Simulation summary

compound & symmetry & case & method & remark & work function [eV] \\
\hline
intermetallic VWFe₂ & - & slab cut parallel to the (110) plane, about 8 Å thick, with Ru for the outermost Fe & HSE06 & - & 4.91 \\
intermetallic RhPt & P4/nmm, No. 129 & (101) facet, 10.2 Å film & LDA & - & 5.58 \\
MgLaRhGe₂ (magnesium lanthanum rhodium germanide) & I4̄m2, No. 119 & (100) facet, 8.3 Å film & HSE06 & - & 3.29 \\
InGa3Se4 & - & Ge substituting for Ga (site 3 of 3) in a sheet, 1 in 12 & HSE06 & doubtful & 4.32 \\
intermetallic MgTi₂Mo & - & slab cut parallel to the (110) plane, about 9 Å thick (on the ordered crystal's own axes), with Ca for the outermost Mg & r²SCAN & - & 3.46 \\
IrNiGe₂ (iridium nickel germanide) & Pmc2₁, No. 26 & (110) facet, 9.1 Å film & r²SCAN & - & 4.62 \\
intermetallic Ca₅Ag & P4/mmm, No. 123 & (110) facet, 5.3 Å film & LDA & - & 1.89 \\
Au2Ag3 & Immm & (010) surface, 6.1 Å film & MS-B86bl & - & 4.44 \\
intermetallic CaAuZn₂ & - & slab cut parallel to the (010) plane, about 10 Å thick (on the ordered crystal's own axes), with Mg for the outermost Ca & BEEF-vdW & - & 3.92 \\
YbCu₂Si₂ (ytterbium copper silicide) & - & slab cut parallel to the (100) plane, about 8 Å thick, with Pt for the outermost Cu & r²SCAN & - & 4.36 \\
intermetallic Mg₂Pd₄Sn₃ & - & slab cut parallel to the (001) plane, about 9 Å thick ({0001} on the underlying hexagonal axes) & optB88-vdW & - & 4.72 \\
PdAuSb₂ (palladium gold antimonide) & - & slab cut parallel to the (101̄0) plane, about 15 Å thick, with Sn for the outermost Sb & optB86b-vdW & - & 4.39 \\
Y₃PdAl₃Si₂ (yttrium palladium aluminum silicide) & - & slab cut parallel to the (101̄0) plane, about 12 Å thick (on the ordered crystal's own axes), with Lu for the outermost Y & GGA-PBEsol & - & 3.23 \\
YZr₄N₄ (yttrium zirconium nitride) & I4/m, No. 87 & (001) facet, 9.1 Å film & HSE06 & - & 2.30 \\
HfZrTiTe6 & Cm & sheet, 1 layer & TASK & - & 4.66 \\
intermetallic TiMo₂Ga₂ & P4/mbm, No. 127 & (100) facet, 10.0 Å film & r²SCAN & - & 4.29 \\
Zr₂TiTe₆ (zirconium titanium telluride) & - & neutral Te vacancy (V(Te)) (next to 2 Ti and 1 Zr) in a sheet, 27-atom cell & r²SCAN & - & 4.79 \\
intermetallic Sc₄PdZnGa₂ & - & slab cut parallel to the (112̄0) plane, about 9 Å thick ({110} on the underlying cubic axes) & HSE06 & doubtful: this k-mesh is coarse for a metal & 3.70 \\
intermetallic PtZn₃ & I4/mmm, No. 139 & (100) facet, 9.3 Å film & r²SCAN+SOC & - & 4.51 \\
intermetallic SrLa₂ & I4/mmm, No. 139 & (110) facet, 13.2 Å film & GGA-PBEsol & - & 2.78 \\
intermetallic MgRh₂Zn₂ & - & slab cut parallel to the (100) plane, about 14 Å thick (on the ordered crystal's own axes), with Cd for the outermost Zn & GGA-PBEsol & - & 4.21 \\
Sc₄CNO₂ & I4/mmm, No. 139 & (100) facet, 4.5 Å film & MS1 & - & 2.14 \\
Na₂TiNi₂S₄ (sodium titanium nickel sulfide) & C2/m, No. 12 & (010) facet, 7.0 Å film & optB88-vdW & - & 4.47 \\
Ti2FeIn & - & (110) film, about 8 Å thick (on the ordered crystal's own axes), with Cd for the outermost In & GGA-PBEsol & - & 4.23 \\